First-principles data

formula & symmetry & case & theory & result \\
\hline
orthorhombic distrontium stannate (Sr2SnO4) & Pbam & - & r2SCAN & unit-cell parameter a 6.088 Å; unit-cell parameter b 10.10 Å; c 3.371 Å \\
La2MnIr3P4 & P-4m2 & Mo substituting for Mn, 1 in 4 & r2SCAN & unit-cell parameter a 4.230 Å; c 9.679 Å; relative variation of the volume per atom 3.179 % \\